Calculated properties

Crystal; Space group; Method; Result
V₃Fe₄Al; No. 47; r2SCAN meta-GGA; net magnetic moment μ 0.47 μ_B/atom
Ru2ZrGa; Fm-3m; r2SCAN meta-GGA; "elastic modulus c11 304 GPa; elastic modulus c12 155 GPa; elastic modulus c44 81.4 GPa"
La₂PdCuSi₂; No. 187; r2SCAN meta-GGA; "average atomic basin volume of lanthanum from Bader analysis 22.3 Å³; average atomic basin volume of palladium from Bader analysis 23.2 Å³; average atomic basin volume of copper from Bader analysis 18.4 Å³; average atomic basin volume of silicon from Bader analysis 23.2 Å³"
Ti₅SiB₂; No. 140; r2SCAN meta-GGA; "first-neighbor distance r(B–B) 1.88 Å; minimum titanium–boron bond distance d_min 2.35 Å; minimum titanium–silicon bond distance d_min 2.62 Å"
Cd₂PbSiAs₄; No. 82; r²SCAN+rVV10; effective mass of electrons 0.02 m0
Ca3Ni2Ge2; Pbcm; r2SCAN meta-GGA; "occupation n_3d per Ni atom 9.0; Ni 3d-band center vs. EF (occupied states) -1.78 eV; occupation n_4s per Ge atom 1.6; Ge 4s-band center vs. EF (occupied states) -8.63 eV; occupation n_4p per Ge atom 3.9; Ge 4p-band center vs. EF (occupied states) -2.41 eV"
LaYAgAu; No. 38; r2SCAN meta-GGA; "occupation n_4d per Ag atom 9.7; Ag 4d-band center vs. EF (occupied states) -5.47 eV; occupation n_5d per Au atom 9.5; Au 5d-band center vs. EF (occupied states) -5.00 eV"
Na5MoO4N; Cmcm; r2SCAN meta-GGA; "Pugh's ratio B/G 1.80; speed of sound (longitudinal) 5.90 km/s; transverse acoustic velocity 3.33 km/s; Debye velocity 3.70 km/s; TD 461 K; glass limit of κ_lat 1.2 W/(m·K)"